DFT results

crystal, space group, system, method, result
La2TiFeO6, P4/mmm, -, DFT-LDA, density of states within about 0.2 eV of the Fermi level 0.392 states/eV per atom; spin polarisation near the Fermi level -55.72 %; largest spin moment on one atom 0.854 μB
Li2Mg4CoAu, R-3m, "ε = +2.4% along [0001], all other strain components zero", DFT (PBE), density of states within about 0.2 eV of the Fermi level 0.536 states/eV per atom
tetragonal WSi2, -, under biaxial strain of -3.6% in the (001) plane, DFT (PBE), "density of states within about 0.2 eV of the Fermi level 0.124 states/eV per atom; energy relative to the unstrained cell 60.78 meV/atom; mean in-plane stress, positive in tension -20.81 GPa"
PbSiGe2, P-4m2, under biaxial strain of +0.5% in the (001) plane, rev-vdW-DF2, "density of states within about 0.2 eV of the Fermi level 0.117 states/eV per atom; energy relative to the unstrained cell 0.335 meV/atom; mean in-plane stress, positive in tension 0.400 GPa"
NbWMo2, P2/m, -, DFT (PBE), density of states within about 0.2 eV of the Fermi level 0.469 states/eV per atom; mean Fermi velocity 7.183 10⁵ m/s
ordered Si0.5Ge0.5, I-4m2, lattice parameters set to SiSn values, DFT (PBE), density of states within about 0.2 eV of the Fermi level 0.482 states/eV per atom; mean Fermi velocity 11.24 10⁵ m/s
ilmenite CoMnO3, -, -1.5% strain applied along the [0001] axis, DFT (PBEsol), "density of states within about 0.2 eV of the Fermi level 0.593 states/eV per atom; largest spin moment on one atom 2.534 μB; energy relative to the unstrained cell 1.482 meV/atom; uniaxial stress, positive in tension -3.116 GPa"
TiSnS3Se, P3m1, -, PW91, density of states within about 0.2 eV of the Fermi level 0.348 states/eV per atom
TaW2MoP4, Cm, under biaxial strain of +1.6% in the (001) plane, DFT (PBEsol), "density of states within about 0.2 eV of the Fermi level 0.458 states/eV per atom; energy relative to the unstrained cell 11.24 meV/atom; mean in-plane stress, positive in tension 7.618 GPa"
L12 YAl3, Pm-3m, -, PBEsol+SOC, density of states within about 0.2 eV of the Fermi level 0.338 states/eV per atom; mean Fermi velocity 7.371 10⁵ m/s
Sn3TeSSe4, Cm, on the lattice of Pt3TeSSe4, vdW-DF-cx, density of states within about 0.2 eV of the Fermi level 0.275 states/eV per atom
NaAu4Sb2, R-3m, -, r2SCAN meta-GGA, density of states within about 0.2 eV of the Fermi level 0.250 states/eV per atom